DFT results

Compound & Space group & Case & Method & Result \\
\hline
VTaN$_2$ & P3m1 & -3% [0001] uniaxial strain & DFT (r2SCAN) & volume per atom 11 A^3/atom \\
AgCdVO4 & Pnma & - & hybrid DFT (HSE06) & computed band gap 3.4 eV \\